Computed values

r²SCAN run on NbSn3TiS10 (P3m1), neutral S antisite on the Sn site (S_Sn) (site 1 of 3), 45-atom supercell, elemental reference states (remark: doubtful: it includes the strain energy of another functional's geometry) finished: E_f = 3.1 eV
HSE run on ordered Sn0.125Ge0.625Si0.25 (Pmm2), neutral Ge monovacancy (V_Ge) (next to 3 Ge and 1 Si), 32-atom supercell finished: calculated gap between the highest occupied and lowest unoccupied levels = 0.000 eV
rev-vdW-DF2 run on TiHfCN (Pmm2), Sn substituting for Ti (next to 2 C and 4 N), 1 in 8 (remark: doubtful: it includes the strain energy of another functional's geometry) finished: energy of substitution = 6.5 eV
optB88-vdW run on PdPt2LaSi2 (C2/m), Ir atom occupying a Pt lattice site (Ir_Pt), 1 of 8 replaced finished: average DOS within approximately ±0.4 eV of the Fermi level = 0.427 states/eV per atom